Calculated properties

RPBE//rev-vdW-DF2 gives MoCp(NO) adsorbed on Mo(111) (remark: the same calculation in rev-vdW-DF2 missed its lab check; some starts fell apart, so it may be short-lived) a reaction energy of formation from solid molybdenum and the gases CH4, NH3, H2O and H2 of 6.95 eV.
r²SCAN+rVV10//rev-vdW-DF2 predicts that CH2OH on O/Ir(111) at an O precoverage of 9.7 atoms/nm² (1.03 nm² cell) (remark: the same calculation in rev-vdW-DF2 missed its lab check on clean surfaces; the layer rearranges into a higher form than its reference, and a lower one may exist; the search may have missed a lower arrangement of the layer) has a formation energy relative to CH4(g), H2O(g) and H2(g) of 1.22 eV and a ΔΔE_ads vs. clean surface (positive = weaker binding) of 0.54 eV.
HSE06 hybrid DFT predicts that Mg on the Si site complexed with Hf on the Si site in β-silicon nitride in P63/m, no. 176 (net spin 1 μB at charge +1 and 0 μB at charge 0, in a metastable form at charge 0) (remark: from an extrapolated curve; such values missed their lab check) has a reorganization energy in charge state +1, from the optimized geometry of charge state 0 of 0.64 eV and a Huang–Rhys factor on the q = +1 potential energy surface, starting from the q = 0 structure of 10.
r²SCAN+rVV10 predicts that an antiparallel bilayer of CdI2-type ZnBr2 on ZrSe2 with its upper layer shifted 5/12 of the cell's long diagonal from AbC CbA stacking (sites lettered from the bottom, anions in capitals, strained to a common lattice, AbC AcB is at 1/3) (remark: not checked against measurements) has an E − E(AbC AcB) of 8.71 meV per unit cell, an interlayer distance between facing atomic planes of 3.265 Å and a change in electrostatic potential from the bottom vacuum to the top vacuum of 110.9 mV.
RPBE//r²SCAN+rVV10 gives aluminum (100) surface, bare before adsorption, with 12.6 × 10¹⁴ I atoms/cm² adsorbed (1.27 nm² cell) (remark: a lower structure may exist; a rebuilt layer, which a real surface needn't reach; r2SCAN+rVV10 missed its lab check on level shifts) a Φ of 5.12 eV and a change in work function from the unmodified surface of 0.89 eV.
RPBE//r²SCAN+rVV10 gives the reaction O-H* + O-Ni(acac)* → (O)2Ni* + Hacac (later ligand exchange; following O-H* + Ni(acac)2 → O-Ni(acac)* + Hacac; the grafted Ni is bonded to one O, one OH and one Si of the surface) on amorphous SiO2 surface with an OH density of 4.1 nm⁻² (1.45 nm² cell) (remark: not checked against measurements; a second program differs on some of this step's energies; a structure isn't fully relaxed; its electronic state is in doubt; one patch of a glass that a learned potential made) a reaction energy to the separated products of 2.08 eV and a ΔE_des of the gaseous product of 1.41 eV.
HSE06 on r²SCAN geometries predicts that an In atom (bonded to 5 O; 2.60 Å from the defect) at interstitial H (charge +1; as a hydroxyl; nearest metals Zn at 2.3 Å, Zn at 2.4 Å, In at 2.6 Å, In at 2.8 Å and In at 2.9 Å) in amorphous In-Zn-O with In:Zn = 1:3 (remark: such values missed their lab check, which had only other elements; a learned potential made the glass) has an indium-115 quadrupolar coupling C_Q of -223 MHz.
r2SCAN meta-GGA predicts that a Zn atom (bonded to 4 O at 1.89 to 2.06 Å) in amorphous In-Ga-Zn-O (In:Ga:Zn = 4:1:1) (defect-free, quenched sample 7) (remark: such values missed their lab check; a learned potential made the glass) has a zinc-67 quadrupolar coupling C_Q of 23.7 MHz and an electric field gradient asymmetry parameter of 0.23.
RPBE on rescaled rev-vdW-DF2 geometries predicts that a single Ni-for-Si substitution 0.7 Å under the mixed Si–Ti termination of TiSi(210) (axes b < c < a) (remark: the same calculation in rev-vdW-DF2 missed its lab check on pure metals) has a substitution energy E_sub (Ni from FM bulk Ni, Si to bulk Si) of 1.01 eV and a solute segregation energy (zero at the corresponding site 5.0 Å deep, negative where this site is more stable) of 0.22 eV.
ωB97M-V/C-PCM//B3LYP-D4 predicts that NH2O⁻ etching of the Si–As bond of SiH2(OH)–AsH2 in water, a cluster representation of arsenic-doped silicon (3 further explicit waters, etchant at 1 mol/L, associative path) (remark: this method missed its lab check; the change with temperature is unreliable) has a log10 k (Eyring, per bond, k in s⁻¹, 80 °C, 1 M etchant) of 6.9.
HSE06 on r²SCAN geometries gives a Ga atom (neighbours O at 1.80, 1.81, 1.90 and 1.96 Å; nearest metal Zn at 2.89 Å; 4.81 Å from the defect) at an O vacancy (charge +1; the missing O was bonded to 2 Ga and 1 Zn; nearest metals Ga at 1.7 Å, Zn at 2.3 Å, Ga at 3.1 Å, Ga at 3.3 Å and Ga at 3.4 Å) in amorphous Ga-Zn-O with Ga:Zn = 2:1 (remark: not checked against measurements; a learned potential made the glass; it may ionize in a larger cell; this method's Ga and In couplings were 30 to 70% too small in two measured radicals; the isotropic part lacks core polarization; this form is never the stable one in HSE06) an A_iso(⁶⁹Ga) of 56.9 MHz, a smallest-magnitude principal value of the ⁶⁹Ga hyperfine tensor of 55.6 MHz, an intermediate-magnitude principal value of the ⁶⁹Ga hyperfine tensor of 55.9 MHz and a ⁶⁹Ga hyperfine tensor eigenvalue of greatest magnitude of 59.0 MHz.
binary-encounter-Bethe (BEB) theory on G0W0 levels//ωB97X-D3(BJ) gives gaseous SbO2(OH) (name: hydroxodioxoantimony) (remark: not checked against measurements) a total electron impact ionisation cross-section at 12 eV of 0.0515 Å², a total electron impact ionisation cross-section at 15 eV of 0.880 Å², a total electron impact ionisation cross-section at 20 eV of 2.72 Å², a total electron impact ionisation cross-section at 30 eV of 5.44 Å², a total electron impact ionisation cross-section at 50 eV of 8.00 Å² and a total electron impact ionisation cross-section at 70 eV of 8.78 Å².
ωB97M-V/C-PCM//B3LYP-D4 predicts that the aqueous HF + H3PO4 etch step that breaks the Si-O bond of the SiO2 model cluster Si(OSiH3)(OH)2-OH (3 further explicit waters, etchant at 1 mol/L, its parts already together, associative path) (remark: this method missed its lab check) has a relative Gibbs energy of the pre-reactive complex (25 °C, separated reactants as zero) of 32.5 kJ mol⁻¹, a G(TS1) − G(separated reactants) for Si–F bond formation with H transfer at 25 °C of 64.7 kJ mol⁻¹, a Gibbs energy change from the separated reactants to the first intermediate (adduct) at 25 °C of 40.6 kJ mol⁻¹, a Gibbs free energy change from the isolated reactants to the second transition state (hydrogen transfer) at 25 °C of 44.9 kJ mol⁻¹, a Gibbs free energy of the second intermediate (adduct) relative to the separated reactants at 25 °C of 43.8 kJ mol⁻¹ and a Gibbs free energy of TS3 (Si-O bond cleavage) relative to the separated reactants at 25 °C of 55.1 kJ mol⁻¹.
r²SCAN+rVV10 on r²SCAN geometries gives amorphous SiO2 with one OH group to six Si, containing one interstitial Ge atom (charge +1, Fermi level at mid-gap, mean over cells' lowest sites) (remark: not checked against measurements; the glass is a bond-switching model) a solution energy with bulk germanium as the reference state of 2.37 eV and a solution energy referenced to the isolated Ge atom of -1.69 eV.
ωB97X-D3(BJ) gives an intermediate of the gas-phase silylation Ni(CH2CHCH2)Cp + Si2Cl6 → Ni(SiCl3)Cp + SiCl3CH2CHCH2 (singlet, whose only reacting bonds are the old Ni-C and the new Ni-Si) a Ni-C internuclear distance for the bond broken in going from reactants to products of 1.97 Å, a Mayer bond index of the Ni-C bond that the reaction cleaves of 0.92, a length of the Si-Si bond cleaved in the reaction of 3.22 Å, a Mayer index for the Si–Si bond that undergoes scission of 0.12, a distance between the Ni and Si atoms that become bonded in the reaction of 2.19 Å and a Ni-Si MBO (bond formed on reaction) of 0.80.
r²SCAN ΔSCF predicts that O on the As site complexed with Ga on the As site in gallium arsenide (GaAs) (charge -1, atom: Ga with 4 Ga at 2.34 to 2.41 Å, part of the defect) (remark: such values missed their lab check, which had only other elements; one k-point can split like atoms by about 0.3 eV) has a Ga 2p BE shift vs. pristine crystal of -1.84 eV, an initial-state component of the gallium 2p XPS chemical shift, referenced to the defect-free host of -1.45 eV and a ΔE_B(Ga 2p) due to final-state effects (vs. the pristine host) of -0.39 eV.